Crystal	Symmetry	Functional	Remark	Result	lab value
Y<sub>2</sub>Ir<sub>3</sub>Rh	R-3m	MACE-MPA-0 (machine-learned potential)	-	single-crystal elastic constant C44 62.64 GPa; Hill-averaged Poisson ratio 0.337; isotropic aggregate V<sub>P</sub> 4.576 km s⁻¹; aggregate shear-wave velocity V<sub>S</sub> 2.270 km s⁻¹; Debye characteristic temperature from elastic data 288.3 K	-
Au<sub>2</sub>Sn<sub>3</sub>	R-3c	PET-OMat-S (machine-learned potential)	-	single-crystal elastic constant C44 10.06 GPa; Hill-averaged Poisson ratio 0.426; isotropic aggregate V<sub>P</sub> 2.723 km s⁻¹; aggregate shear-wave velocity V<sub>S</sub> 0.976 km s⁻¹; Debye characteristic temperature from elastic data 111.6 K	-
NbMoN	P4/nmm	PET-OMat-S (machine-learned potential)	-	single-crystal elastic constant C44 111.3 GPa; Hill-averaged Poisson ratio 0.284; isotropic aggregate V<sub>P</sub> 7.263 km s⁻¹; aggregate shear-wave velocity V<sub>S</sub> 3.991 km s⁻¹; Debye characteristic temperature from elastic data 568.3 K	-
NaLiTe	P-62m	SevenNet-0 (machine-learned potential)	-	single-crystal elastic constant C44 10.04 GPa; Hill-averaged Poisson ratio 0.276	-
Au<sub>5</sub>Ag<sub>4</sub>Al	P4/mmm	EAM (force field)	doubtful: it relaxed to a cell whose proportions differ from the given one's by over 8%	single-crystal elastic constant C44 45.56 GPa; Hill-averaged Poisson ratio 0.386; isotropic aggregate V<sub>P</sub> 3.501 km s⁻¹; aggregate shear-wave velocity V<sub>S</sub> 1.511 km s⁻¹; Debye characteristic temperature from elastic data 198.6 K	-
trigonal Rb<sub>2</sub>GeF<sub>6</sub>	-	SevenNet-0 (machine-learned potential)	-	single-crystal elastic constant C44 5.71 GPa; Hill-averaged Poisson ratio 0.313; isotropic aggregate V<sub>P</sub> 2.875 km s⁻¹; aggregate shear-wave velocity V<sub>S</sub> 1.500 km s⁻¹; Debye characteristic temperature from elastic data 194.2 K	-
CoNi<sub>3</sub>	P4/mmm	PET-OMat-S (machine-learned potential)	-	single-crystal elastic constant C44 131.5 GPa; Hill-averaged Poisson ratio 0.290; isotropic aggregate V<sub>P</sub> 5.997 km s⁻¹; aggregate shear-wave velocity V<sub>S</sub> 3.260 km s⁻¹; Debye characteristic temperature from elastic data 490.2 K	-
MgIn<sub>2</sub>P<sub>2</sub>	P6<sub>3</sub>/mmc	MACE-MPA-0 (machine-learned potential)	-	single-crystal elastic constant C44 20.36 GPa; Hill-averaged Poisson ratio 0.305; isotropic aggregate V<sub>P</sub> 4.530 km s⁻¹; aggregate shear-wave velocity V<sub>S</sub> 2.398 km s⁻¹; Debye characteristic temperature from elastic data 279.2 K	-
CsRb2K2LiBi2	R-3m	MACE-MPA-0 (machine-learned potential)	-	single-crystal elastic constant C44 2.97 GPa; Γ-point frequency of the computational cell's topmost phonon branch 413.5 cm-1; enthalpy of mixing ΔH<sub>mix</sub> from the R-3m end members Rb<sub>3</sub>K<sub>2</sub>LiBi<sub>2</sub> and Cs<sub>3</sub>K<sub>2</sub>LiBi<sub>2</sub> -3.488 meV per atom; Hill-averaged Poisson ratio 0.314	-
Mn<sub>3</sub>Ge	Pm-3n	PBEsol	-	single-crystal elastic constant C44 75.06 GPa; maximum site-projected spin moment 0.738 Bohr magnetons; Hill-averaged Poisson ratio 0.344; isotropic aggregate V<sub>P</sub> 6.336 km s⁻¹; aggregate shear-wave velocity V<sub>S</sub> 3.089 km s⁻¹; Debye characteristic temperature from elastic data 462.4 K	Mn3Ge (hexagonal, P63/mmc): ordered moment = 2 μB (for Mn, neutron diffraction)
Ge<sub>3</sub>C	R-3m	MACE-MPA-0 (machine-learned potential)	-	single-crystal elastic constant C44 13.63 GPa; Hill-averaged Poisson ratio 0.361; empirical Vickers hardness estimate 3.015 GPa; isotropic aggregate V<sub>P</sub> 4.090 km s⁻¹; aggregate shear-wave velocity V<sub>S</sub> 1.906 km s⁻¹; Debye characteristic temperature from elastic data 246.7 K	-
TaNb4Ti2C7	R-3m	MACE-MPA-0 (machine-learned potential)	-	single-crystal elastic constant C44 217.5 GPa; Hill-averaged Poisson ratio 0.248	-
SrMgZn	P-6m2	MACE-MPA-0 (machine-learned potential)	-	single-crystal elastic constant C44 20.32 GPa; Hill-averaged Poisson ratio 0.247; isotropic aggregate V<sub>P</sub> 3.704 km s⁻¹; aggregate shear-wave velocity V<sub>S</sub> 2.148 km s⁻¹; Debye characteristic temperature from elastic data 230.2 K	-
CsAlBiH	P3m1	r2SCAN	-	single-crystal elastic constant C44 14.36 GPa; Hill-averaged Poisson ratio 0.244; isotropic aggregate V<sub>P</sub> 2.969 km s⁻¹; aggregate shear-wave velocity V<sub>S</sub> 1.727 km s⁻¹; Debye characteristic temperature from elastic data 182.7 K	-
MnFe<sub>2</sub>Ni<sub>2</sub>	P4/mmm	MEAM (force field)	doubtful: it relaxed to a cell whose proportions differ from the given one's by over 8%	single-crystal elastic constant C44 70.85 GPa; Hill-averaged Poisson ratio 0.342; isotropic aggregate V<sub>P</sub> 5.537 km s⁻¹; aggregate shear-wave velocity V<sub>S</sub> 2.717 km s⁻¹; Debye characteristic temperature from elastic data 400.6 K	-
La<sub>4</sub>Cu<sub>2</sub>O	I4/mmm	SevenNet-0 (machine-learned potential)	doubtful: it relaxed to a cell whose proportions differ from the given one's by over 8%	single-crystal elastic constant C44 8.71 GPa; Hill-averaged Poisson ratio 0.381; isotropic aggregate V<sub>P</sub> 3.354 km s⁻¹; aggregate shear-wave velocity V<sub>S</sub> 1.473 km s⁻¹; Debye characteristic temperature from elastic data 167.4 K	-